Computed values

We ran r2SCAN+rVV10 on NH₂ on mono-F-terminated Si(100)-(2×1), both dimer atoms carrying one F each (coverage 0.85 × 10¹⁴ cm⁻², molecular state) (remark: at best metastable, as a reacted form is lower in r2SCAN+rVV10; a bond of the surface opens) and found that its deformation energy of the surface is 1.89 eV, its deformation energy of the adsorbate is 0.06 eV, its interaction energy of the deformed adsorbate and surface is -4.41 eV, its nonlocal dispersion term of the adsorption energy is -0.13 eV, its zero-point energy change on adsorption is 0.17 eV and its highest harmonic wavenumber of the adsorbate is 3642 cm-1.